First-principles data

Within HSE06, Zn on Si's site next to interstitial H in diamond cubic Si (Fd-3m) (charge 0, spin 1/2, about C1 symmetry, nucleus: Si with 4 Si at 2.36 to 2.37 Å, 6.01 Å from the atom with the most spin) (remark: probably depends on the cell's size) is found to have an atomic spin population (Voronoi partitioning) of 0.034 electrons, a s-projected spin magnetization within the atom's PAW sphere of 0.001 electrons, a p-orbital spin population in the atom's PAW sphere of 0.013 electrons and a d-projected spin magnetization within the atom's PAW sphere of 0.002 electrons.